## TeSeO4 in Pbam
HSE06+D3 results
magnetic moment per atom: 0.0 μ_B/atom